B2NP [R3m], (11-20) surface, 5.8 Å film by PBE => ionisation energy 5.38 eV
(11-20) AlN surface, 6.3 Å thick film by AM05 => specific surface energy 2.50 J/m2